First-principles data

[SCAN+rVV10] ScCu4Zn in F-43m: density of states within about 0.2 eV of the Fermi energy = 0.466 states/eV per atom
[LDA] TiHfAu in P-3m1: density of states within about 0.2 eV of the Fermi energy = 1.073 states/eV per atom
[revTPSS] Li5AuCu4 in Cmmm: density of states within about 0.2 eV of the Fermi energy = 0.303 states/eV per atom
[r2SCAN] Zr2BiSb in R3m, uniaxially strained by -0.75% along [0001]: density of states within about 0.2 eV of the Fermi energy = 0.287 states/eV per atom, average Fermi velocity = 2.925 10⁵ m/s, E_strain = 0.321 meV/atom, σ (uniaxial, tension positive) = -0.551 GPa
[HSE06] Zr3RhPd2Al3 in P-62m: density of states within about 0.2 eV of the Fermi energy = 0.468 states/eV per atom
[HSE06] ordered Rb0.5K1.5N2F in Cm, under 5 GPa pressure: density of states within about 0.2 eV of the Fermi energy = 0.333 states/eV per atom
[MS1] VCu in Pm-3m, at the lattice parameters of VRu: density of states within about 0.2 eV of the Fermi energy = 0.731 states/eV per atom, average Fermi velocity = 2.152 10⁵ m/s
[r2SCAN] TiVW2N2 in Imm2: density of states within about 0.2 eV of the Fermi energy = 0.451 states/eV per atom, orientationally averaged unscreened plasma frequency = 4.428 eV, direction-averaged resistivity scaling figure of merit (ρ_0λ) = 11.40 10⁻¹⁶ Ω m²
[HSE06] ordered TaHfGe0.5Si0.5 in P4mm: density of states within about 0.2 eV of the Fermi energy = 0.468 states/eV per atom
[WC] HfAg2In in Fm-3m: density of states within about 0.2 eV of the Fermi energy = 0.356 states/eV per atom, average Fermi velocity = 7.075 10⁵ m/s
[PBEsol] Sn2GePb5 in Pm: density of states within about 0.2 eV of the Fermi energy = 0.215 states/eV per atom
[r2SCAN] SnGe in P3m1, at 1.5 GPa: density of states within about 0.2 eV of the Fermi energy = 0.118 states/eV per atom
[LDA] ordered Hf0.5Ti0.5SeTe in P2/m: density of states within about 0.2 eV of the Fermi energy = 0.307 states/eV per atom
[BLYP] WMn2Si in Fm-3m: density of states within about 0.2 eV of the Fermi energy = 0.417 states/eV per atom, average Fermi velocity = 2.285 10⁵ m/s
[MS1] SnCdSeTe in P4mm: density of states within about 0.2 eV of the Fermi energy = 0.188 states/eV per atom, average Fermi velocity = 6.467 10⁵ m/s
[LDA] titanium nitride (TiN) in P-62m: density of states within about 0.2 eV of the Fermi energy = 0.879 states/eV per atom
[r2SCAN] Ca3AlO in Pm-3m: density of states within about 0.2 eV of the Fermi energy = 0.657 states/eV per atom, orientationally averaged unscreened plasma frequency = 3.741 eV, direction-averaged resistivity scaling figure of merit (ρ_0λ) = 15.54 10⁻¹⁶ Ω m²
[r2SCAN] NbNi6Sn in P4/mmm: density of states within about 0.2 eV of the Fermi energy = 0.579 states/eV per atom
[HSE06] Y6InBiO2 in Fm-3m, uniaxially strained by -0.5% along [110]: density of states within about 0.2 eV of the Fermi energy = 0.799 states/eV per atom, E_strain = 0.109 meV/atom, σ (uniaxial, tension positive) = -0.361 GPa
[HISS] ZrNb2W3 in P4/mmm: density of states within about 0.2 eV of the Fermi energy = 0.807 states/eV per atom, arithmetic mean of the Voigt and Reuss shear moduli = 44.41 GPa, Young's modulus (Voigt–Reuss–Hill average) = 124.9 GPa, c11 = 316.6 GPa, c12 = 174.9 GPa, c13 = 169.6 GPa
[AM05] Zr4CN in Cmmm: density of states within about 0.2 eV of the Fermi energy = 0.634 states/eV per atom
[HSE03] ordered ZnGa0.5Al0.5 in C2/m: density of states within about 0.2 eV of the Fermi energy = 0.294 states/eV per atom, average Fermi velocity = 14.04 10⁵ m/s
[optPBE-vdW] InGaNBi in Pmn2_1: density of states within about 0.2 eV of the Fermi energy = 0.275 states/eV per atom
[r2SCAN] TiAg5 in P-62m: density of states within about 0.2 eV of the Fermi energy = 0.761 states/eV per atom, orientationally averaged unscreened plasma frequency = 4.182 eV, ħω_p,ab = 4.364 eV, ω_p ∥ c = 3.791 eV, direction-averaged resistivity scaling figure of merit (ρ_0λ) = 11.32 10⁻¹⁶ Ω m², ρ_0λ within the basal plane = 11.16 10⁻¹⁶ Ω m²
[LDA] Ru5Pb3 in Cmmm: density of states within about 0.2 eV of the Fermi energy = 1.107 states/eV per atom, spin polarization near E_F = -25.67 %, highest spin moment of any atom = 0.620 Bohr magnetons
[rev-vdW-DF2] Pd7In in I4/mmm, +3% uniaxial strain along [100], other dimensions held: density of states within about 0.2 eV of the Fermi energy = 1.331 states/eV per atom
[HSE06] Sn6SiC in P3m1: density of states within about 0.2 eV of the Fermi energy = 0.185 states/eV per atom
[LDA] LaNiPdAs2 in I-4m2, +1.5% biaxial strain in the (110) plane, other dimensions held: density of states within about 0.2 eV of the Fermi energy = 0.423 states/eV per atom
[HSE06] ordered WSi0.5Ge1.5 in Amm2: density of states within about 0.2 eV of the Fermi energy = 0.081 states/eV per atom, arithmetic mean of the Voigt and Reuss shear moduli = 180.1 GPa, Young's modulus (Voigt–Reuss–Hill average) = 420.0 GPa, isotropic Poisson ratio (VRH) = 0.166, polycrystalline longitudinal sound velocity = 6.206 km/s, v_t (polycrystal) = 3.927 km/s
[r2SCAN] Nd2PtPdP2 in P-6m2, at the lattice parameters of La2PtPdP2: density of states within about 0.2 eV of the Fermi energy = 1.684 states/eV per atom, spin polarization near E_F = 88.37 %, highest spin moment of any atom = 3.009 Bohr magnetons
[HSE06] NiTa7 in P4/mmm, at the lattice parameters of TiTa7: density of states within about 0.2 eV of the Fermi energy = 0.657 states/eV per atom
[HSE06] V2MoCr in Fm-3m, uniaxially strained by +0.75% along [110]: density of states within about 0.2 eV of the Fermi energy = 0.650 states/eV per atom, average Fermi velocity = 6.299 10⁵ m/s